Calculated properties

crystal, symmetry, system, functional, remark, ΔE_sub [eV]
tantalum arsenide (TaAs), I4_1md, "Nb at the As position, 1 in 18", PET-OMat-S (machine-learned potential), -, 3.74
C3OSc8Se3, R-3m, "B at the C position, 1 in 6", PBEsol, -, 1.14
Pd13Cu3, Amm2, "Pt substituting for Pd (site 3 of 7), 1 in 26", N12, doubtful: it includes the strain energy of another functional's geometry, -0.12
B4Mo3V3, C2, "Ti at the vanadium position (6-fold site), 1 in 9", MACE-MPA-0 (machine-learned potential), -, -0.27
ferric chloride (FeCl3), P1, "Mn at the Fe position (site 1 of 2), 1 in 8", vdW-DF-C09, doubtful: it includes the strain energy of another functional's geometry, -0.51
B11 AuTi, P4/nmm, "Ni at the Ti position, 1 in 16", r2SCAN, -, 1.53
Rh, Fm-3m, "Al substituting for Rh, 1 in 27", r2SCAN, -, -1.93
Cd4SeTe6Zn3, R3m, "Sb at the Te position (site 3 of 6), 1 in 18", r2SCAN, -, 1.68
y-yttrium disilicate, -, "La at the Y position, 1 in 8", r2SCAN, doubtful: the cell isn't fully relaxed, 0.43
Cu2ZnSiS4, Pmn21, "Te substituting for Zn, 1 in 4", HSE06, -, 3.82
Ru2SnU2, P4/mbm, "Zn at the Sn position, 1 in 6", HSE06, doubtful: it includes the strain energy of another functional's geometry, 0.82
Ru3Ir, P63/mmc, "Cu substituting for Ru, 1 in 18", GAM, doubtful: it includes the strain energy of another functional's geometry, 1.03
rhombohedral Bi2Se3, R-3m, "Ir substituting for Bi, 1 in 14", LDA, doubtful: it includes the strain energy of another functional's geometry, 1.13
PdIn6, P4/mmm, "Ga substituting for In (site 1 of 3), 1 in 24", PBEsol, -, 0.11
Ga2NP, P1, "Se at the P position (site 2 of 2), 1 in 8", r2SCAN, -, 0.63
V4Rh4Co, I4/mmm, "Au substituting for Rh, 1 in 12", PET-OMat-S (machine-learned potential), -, 0.86